formula, case, method, shortest d(Ge–Cl) [Å], distance between the germanium and oxygen atoms [Å]
gaseous GeCl2(OMe2)⁻, "doublet, in loosely held pieces, anion of: dichloro(dimethyl ether)germanium", ωB97X-D3(BJ), 2.316, 5.034